First-principles data

## C20H22O6 in C2
HSE06 results
computed bandgap: 5.1 eV

## BaMnH2Cl8 in C2/m
HSE06 results
computed bandgap: 2.1 eV